Formula	Space group	Functional	Undoped Seebeck coefficient (a, 900 K) [μV/K]	Undoped Seebeck coefficient (b, 900 K) [μV/K]	Undoped Seebeck coefficient (c, 900 K) [μV/K]
CaTiN2	Pmmn, #59	HSE06 with spin–orbit coupling	-358	-347	1209